First-principles data

crystal & symmetry & case & functional & remark & result \\
\hline
OH-terminated α-cristobalite SiO2(101) with 4.9 single Si-OH groups per nm² & - & band of the C-C stretch of CH3 bonded to C (mixed with the Si-O stretch of O bonded to C and Si; O-C stretch of CH2 bonded to C and O; one mode per cell) at the reacting site after the step O-H* + SiMe3(OEt) → O-SiMe2(OEt)* + CH4, in-plane cell area of 1.6 nm² & r2SCAN+rVV10 & the product may have lower forms & mean length of the stretching bonds 1.507 Å; Cartesian force constant between the bond's two atoms (along the bond) 20.2 eV/Å²; share of the named motion in the band 28 % \\
aqueous cleavage of the Si-N bond of Si(OSiH3)2(NH2)-NHSiH3 (a cluster model of silicon oxynitride) by HO2⁻ (keeping its O-O bond) & - & associative pathway, 3 additional explicit waters, etchant concentration 1 mol/L & ωB97M-V/C-PCM//B3LYP-D4 & this method missed its lab check; the vibrations don't confirm a saddle & Gibbs energy of the first transition state relative to the separated reactants (Si-O forms, 25 °C) 35.8 kJ/mol \\
abstraction reaction RhCl3 + GeH3 → RhCl2 + GeH3Cl in the gas phase & - & - & r2SCAN-D4//ωB97X-D3(BJ) & the same calculation in ωB97M-V missed its lab check on activation energies; a ground state's spin is unsure & transition-state enthalpy at 298 K (relative to the separated reactants, doublet path, step 1 of 2) -208.6 kJ/mol \\
niobium & Im-3m, no. 229 & (110)[001] shear loading, all other σ_ij = 0 & PBEsol & past the first instability in r2SCAN & true shear stress (at 35% shear strain) 16.7 GPa; true shear stress (at 38.5% shear strain) 17.1 GPa; true shear stress (at 42% shear strain) 16.5 GPa \\
β-Ga2O3 & C2/m & Zn on Ga's site next to interstitial Li, charge 0, on the Ga site with 6 O at 1.94 to 2.07 Å, atom: Li with 4 O at 1.81 to 2.11 Å, 1 Zn at 2.25 Å and 1 Ga at 2.33 Å, part of the defect & HSE06 ΔSCF on r2SCAN geometries & such values missed their lab check, which had only other elements & core-level Li 1s binding-energy shift (relative to Li on Ga's site at charge -2) 1.32 eV \\
rhodium aluminide & Pm-3m, no. 221 & Ag diffusing by the vacancy mechanism, on the Rh sublattice, in a pair with one Rh vacancy & optB86b-vdW on r2SCAN geometries & not checked against measurements & solute-vacancy binding energy (positive if they attract) 0.15 eV \\
a-In2O3 & - & O atom (neighbours In at 2.16 Å (which has 5 O), In at 2.17 Å (5 O), In at 2.21 Å (5 O), In at 2.22 Å (6 O)), melt-quench model no. 6, without defects, 1 eV smearing, energy calibration from the experimental ZnO peak position & LAK with a full core hole on r2SCAN geometries & not checked against measurements; a learned potential made the glass & peak cross-section of the O K-edge absorption (1st of 4 peaks) 1.23 Mb; peak cross-section of the O K-edge absorption (2nd of 4 peaks) 0.75 Mb; peak cross-section of the O K-edge absorption (3rd of 4 peaks) 0.61 Mb; peak cross-section of the O K-edge absorption (4th of 4 peaks) 0.34 Mb \\
gas-phase dissociation CrCp(CO)(NO)⁻ → CrCp(CO) + NO⁻ & - & - & ωB97M-V//ωB97X-D3(BJ) & not checked against measurements; spin-contaminated & dissociation energy at 0 K 2.66 eV \\
N vacancy with added O near the interface of SiO2 on Si3N4 (model 2) & - & distance from interface 1 into the amorphous Si3N4: 0.0 Å & HSE06 & one site in one model & net spin moment (charge state 0) 1 μB; length of the O atom's shortest bond, to Si (charge state 0) 1.608 Å; intrinsic atomic orbital (IAO) charge of the O atom (charge state 0) -0.91 e; largest Hirshfeld spin of one atom, on Si (charge state 0) 0.62 μB \\
SiO2 on the polar faces of 4H-SiC & - & Si atom (bonded to 3 O at 1.61 to 1.65 Å and 1 Si at 2.41 Å; 1.3 Å from the defect's centre; 3.6 Å into the amorphous SiO2 from the interface at the Si face (0001) of 4H-SiC) at an O vacancy (charge 0; 2.7 Å into the amorphous SiO2 from the interface at the Si face (0001) of 4H-SiC) in a stack & HSE06 ΔSCF & atoms' shifts narrowly missed their lab check; one small model of the interface; the frozen core made Si's shifts 12% too large in test molecules & core-level Si 2p binding-energy shift (relative to the same atom without the defect) -0.61 eV \\
polar orthorhombic (Pca21) Hf0.5Zr0.5O2 with Gd on 12.5% of the cation sites and compensating vacancies on 3.12% of the O sites & - & (111) film at +2% biaxial strain, one quasi-random Hf14Zr14Gd4O62 cell, uniform polarization reversal with oxygen crossing the cation planes, through Pbcm & r2SCAN & not checked against measurements; the polar phase is strongly distorted & switching barrier 188.2 meV per formula unit; energy of the reversed state relative to the start, with the dopants left in place 22.7 meV per formula unit; spontaneous polarization (half the charge switched along c) 74.5 μC/cm² \\
3-atom Ir cluster on the bare m-WO3(001) surface & - & lowest-energy isomer identified, without surface reaction & PBEsol & the same calculation in r2SCAN+rVV10 missed its lab check; an atom lies within the surface & binding energy per atom against isolated adatoms (positive if bound) 0.64 eV; energy to detach one atom as an isolated adatom 1.28 eV \\
(2×1) Ge(100) with Br on every dimer atom, one each & - & etch step (*Ge)2GeBr2 + F(g) → (*Ge)GeBr2F + *Ge• (F• breaking the Ge-Ge back bond; once the site has reacted with 1 Br2), surface area of 1.28 nm² per cell & RPBE//r2SCAN+rVV10 & not checked against measurements; includes the strain of a crowded layer; its electronic state is in doubt; one ligand starts as a bridge to another atom; other bonds change too & reaction energy (from the separated reactants to the product) -4.03 eV \\
gallium nitride & - & Ga-site Cu (CuGa), charge -2, atom: N with 3 Ga at 1.88 Å and 1 Cu at 2.08 Å, 2.1 Å from the defect & HSE06 ΔSCF on r2SCAN geometries & such values missed their lab check & core-level N 1s binding-energy shift (relative to the perfect crystal) -1.67 eV \\
amorphous In-Ga-Zn oxide (In:Ga:Zn = 2:1:3) & - & In atom (bonded to 6 O at 2.03 to 2.45 Å), defect-free, quenched sample 4 & LAK on r2SCAN geometries & such values missed their lab check, which had only other elements; a learned potential made the glass & quadrupole coupling C_Q of ¹¹⁵In -331 MHz \\
interstitial O in amorphous In-Ga-Zn oxide (In:Ga:Zn = 4:2:3) & - & at a site where it rests at charge 0 as a peroxide ion, with O bonded to In at 2.12 Å, In at 2.20 Å, In at 2.55 Å, and O bonded to Zn at 1.94 Å, In at 2.18 Å, Ga at 2.23 Å & DD-PBE0 & a learned potential made the glass; not checked against measurements, and a related check on crystals missed; a single hole may be bound too weakly; one site in one model; includes a lasting rearrangement of the glass & transition level below conduction band (0/-1) 0.84 eV \\
gas-phase dissociative ionization e⁻ + CoCp(CO)(py) → CoCp(CO)⁺ + pyridine + 2 e⁻ & - & py: pyridine & B2GP-PLYP-D3(BJ)//ωB97X-D3(BJ) & not checked against measurements; a ground state's spin is unsure; spin-contaminated & thermochemical threshold energy at 0 K 7.70 eV \\
ruthenium & P6_3/mmc, no. 194 & pair of substitutional copper (replacing ruthenium) and interstitial hydrogen atoms, supercell size: 96 sites & RPBE on rescaled r2SCAN geometries & not checked against measurements & binding energy (of the most stable configuration found, positive if they attract) 0.050 eV \\
amorphous indium gallium zinc oxide with an atomic ratio of In:Ga:Zn = 1:1:4 & - & O atom (of a hydroxyl; neighbours Ga at 1.87 Å (which has 4 O), Zn at 2.10 Å (4 O), Zn at 2.25 Å (4 O); H at 0.986 Å; 0.99 Å from the defect) at interstitial H (charge -1; as a hydroxyl; nearest metals Ga at 2.4 Å, Ga at 2.6 Å, Ga at 2.6 Å, Zn at 2.7 Å and Zn at 2.8 Å) & HSE06 on r2SCAN geometries & such values missed their lab check; a learned potential made the glass; it may ionize in a larger cell; metals trap two of the electrons, and in HSE06 such forms are almost never as stable as charge +1; includes a lasting rearrangement of the glass & quadrupole coupling C_Q of ¹⁷O 5.55 MHz; field-gradient asymmetry η 0.78 \\
HfZrO4 & Pc & Al on Zr's site next to W on Hf's site, polar orthorhombic phase, Hf and Zr in alternate (001) planes, charge -1, spin 1, about C1 symmetry, nucleus: Zr with 7 O at 2.04 to 2.28 Å, 3.46 Å from the atom with the most spin & DD-PBE0 on HSE06 geometries & - & net spin on the atom (in its Voronoi cell) 0.005 electrons \\
clean Si(100) p(2×2) with buckled dimers & - & reaction Zr(NEtMe)4 → Zr(NEtMe)3* + NEtMe* (dissociative adsorption), in-plane supercell area of 1.18 nm² & r2SCAN+rVV10 & - & change in the cell's outward dipole (with the products adsorbed, from the surface before the step) 0.86 e Å \\
Si vacancy near the SiO2/Si(111) interface & - & 8.0 Å into Si from interface 1, 4-fold Si-coordinated site & HSE06 & one site in one model; one charge is only metastable; this method missed its lab check & transition level above valence band of Si (+2/+1) -0.16 eV; transition level below conduction band of Si (+2/+1) 1.29 eV; transition level above valence band of amorphous SiO2 (+2/+1) 3.34 eV; transition level below conduction band of amorphous SiO2 (+2/+1) 4.14 eV; transition level above valence band of Si (+1/0) -0.01 eV; transition level below conduction band of Si (+1/0) 1.13 eV \\
the gas-phase reaction CoCl2(NCMe) → CoCl2 + MeCN & - & NCMe: acetonitrile & ωB97M-V//PBE0-D3(BJ) & this method missed its lab check & Gibbs energy of reaction at 500 K and 1 bar 19 kJ/mol; Gibbs energy of reaction at 700 K and 1 bar -6 kJ/mol \\
cubic aluminum phosphide & - & Al-site C (CAl), charge state +1 & r2SCAN + T-matrix & not checked against measurements; the defect's scattering is probably a little low; a charged defect's resonance can depend on the cell's size & lowest resonant phonon-scattering frequency (sharp or broad, from the scattering phase shifts) 6.6 THz \\
an O vacancy with added 2 F near the interface of orthorhombic Hf0.5Zr0.5O2(100) on amorphous Al2O3 & - & 0.7 Å into the amorphous Al2O3 from interface 1 & TASK & one site in one model; the glass itself may hold the carrier; involves a charge at which the stack's own anions bond to each other; the same calculation in HSE06 missed its lab check & transition level above valence band of orthorhombic Hf0.5Zr0.5O2 (+2/0) 0.67 eV \\
wurtzite Ga0.67Sc0.33N(0001) capacitor with short-circuited Au(111) electrodes & - & 8 cation layers thick, ordered alloy with minority cations in zigzag chains, fcc Au strained to match the film, abrupt interfaces, single domain & RPBE on r2SCAN+rVV10 geometries & the same calculation in r2SCAN+rVV10 missed its lab check; includes any change in the interface's bonding & change in the electron barrier on polarization switching (pointing away from the electrode minus toward it) 0.52 eV \\
4H-silicon carbide & - & vacancy–F defect pair (Va_{Si}–F_{i}), quasi-cubic Si site, spin moment 2 μB in charge state -1 and 1 μB in charge state -2 & DD-r2SCAN & the spin is unsure & mass-weighted displacement ΔQ between the charge states (-1/-2) 1.22 amu^½ Å; largest displacement of an atom between the charge states (-1/-2) 0.21 Å \\
silver & - & Pt–vacancy pair (PtAg–VAg), lowest-energy structure on the migration pathway & PBEsol & a rival form or path lies close; this method missed its lab check & lowest principal value of the elastic dipole (positive if it expands the crystal) -5.8 eV; middle principal value of the elastic dipole (positive if it expands the crystal) -5.6 eV; highest principal value of the elastic dipole (positive if it expands the crystal) -5.6 eV \\
oxygen vacancy near the a-Al2O3/β-Ga2O3(-201) interface & - & distance from interface 1 into the amorphous Al2O3: 5.0 Å & HSE06 & one site in one model; a metastable level; this method missed its lab check & transition level above valence band of β-Ga2O3 (+1/0) 4.06 eV \\
alpha-Al2O3 & R-3c & Zn on Al's site next to interstitial H, in its lowest form at each charge & DD-r2SCAN & not checked against measurements & relaxation volume (charge +1, Fermi level at the valence band top) 8.7 Å³; relaxation volume (charge +1, Fermi level at the conduction band bottom) 16.7 Å³ \\
amorphous indium gallium zinc oxide with an atomic ratio of In:Ga:Zn = 3:2:1 & - & Ga atom (bonded to 4 O; to 5 O without the defect; 2.29 Å from the defect) at interstitial H (charge -1; as a hydroxyl; nearest metals Ga at 2.3 Å, In at 2.3 Å, In at 2.6 Å, In at 2.9 Å and Ga at 2.9 Å) & HSE06 on r2SCAN geometries & such values missed their lab check; a learned potential made the glass; it may ionize in a larger cell; metals trap two of the electrons, and in HSE06 such forms are almost never as stable as charge +1 & quadrupole coupling C_Q of ⁷¹Ga 17.4 MHz \\
Ga-site-doped GaP (F-43m) with 3.9×10²⁰ Si atoms per cm³ (1.56% of that sublattice) & - & periodic neutral impurities, r2SCAN lattice of the undoped host, spin-orbit coupling neglected & TASK on r2SCAN geometries & not checked against measurements; the sampled k-points may miss some valleys & Fermi level above the conduction band edge (undoped host with as many electrons in jellium) 0.147 eV \\